Simulation summary

compound & case & method & remark & result \\
\hline
low-density non-crystalline InGaZnO$_{4}$ (mass density 5.24 g/cm³) & Ga atom (bonded to 4 O; 3.42 Å from the defect) at an O vacancy holding one H (charge -1; as H on metal; the missing O was bonded to 1 In, 1 Ga and 1 Zn; nearest metals Ga at 1.8 Å, Zn at 2.1 Å, In at 2.3 Å, Zn at 2.9 Å and Zn at 3.2 Å) & r2SCAN meta-GGA & such values missed their lab check; a learned potential made the glass; it may ionize in a larger cell; metals trap two of the electrons, and in HSE06 such forms are almost never as stable as charge +1 & ⁷¹Ga quadrupole coupling constant (C_Q) -20.2 MHz; electric-field-gradient (EFG) asymmetry η 0.80 \\
amorphous Ga-Zn oxide (Ga:Zn = 2:1) & Ga atom (bonded to 4 O; 2.77 Å from the defect) at an O vacancy (charge 0; the missing O was bonded to 3 Ga; nearest metals Ga at 1.6 Å, Ga at 1.7 Å, Ga at 2.4 Å, Ga at 2.8 Å and Zn at 3.1 Å) & LAK on r2SCAN geometries & such values missed their lab check; a learned potential made the glass; includes a lasting rearrangement of the glass & ⁷¹Ga quadrupole coupling constant (C_Q) 23.6 MHz \\
amorphous Ga2O3 & Ga atom (bonded to 5 O; 3.09 Å from the defect) at an O vacancy holding one H (charge -1; as H on metal; the missing O was bonded to 3 Ga; nearest metals Ga at 1.6 Å, Ga at 1.6 Å, Ga at 2.1 Å, Ga at 3.3 Å and Ga at 3.4 Å) & HSE06 on r2SCAN geometries & such values missed their lab check; a learned potential made the glass; metals trap two of the electrons, and in HSE06 such forms are almost never as stable as charge +1; the sign means little, as η is near 1 & ⁷¹Ga quadrupole coupling constant (C_Q) -10.2 MHz \\
non-crystalline In–Ga–Zn oxide with [In]:[Ga]:[Zn] = 1:2:1 & Ga atom (bonded to 4 O; 3.18 Å from the defect) (the lower in coupling of 2 such) at interstitial H (charge +1; as a hydroxyl; nearest metals Zn at 2.5 Å, Zn at 2.5 Å, Zn at 2.5 Å, Ga at 3.2 Å and Ga at 3.2 Å) & r2SCAN meta-GGA & such values missed their lab check; a learned potential made the glass & ⁷¹Ga quadrupole coupling constant (C_Q) 11.7 MHz; electric-field-gradient (EFG) asymmetry η 0.62 \\
non-crystalline In–Ga–Zn oxide with [In]:[Ga]:[Zn] = 1:3:2 & Ga atom (bonded to 4 O at 1.83 to 1.87 Å), defect-free, quenched sample 1 & r2SCAN meta-GGA & such values missed their lab check; a learned potential made the glass & ⁷¹Ga quadrupole coupling constant (C_Q) 26.4 MHz; electric-field-gradient (EFG) asymmetry η 0.19 \\
non-crystalline In–Ga–Zn oxide with [In]:[Ga]:[Zn] = 2:2:1 & Ga atom (bonded to 4 O; 3.17 Å from the defect) at interstitial H (charge -1; as H on metal; nearest metals In at 1.8 Å, In at 1.9 Å, Ga at 2.7 Å, Ga at 3.2 Å and In at 3.4 Å) & r2SCAN meta-GGA & such values missed their lab check; a learned potential made the glass; usually not the lowest form at this charge & ⁷¹Ga quadrupole coupling constant (C_Q) 15.0 MHz; electric-field-gradient (EFG) asymmetry η 0.77 \\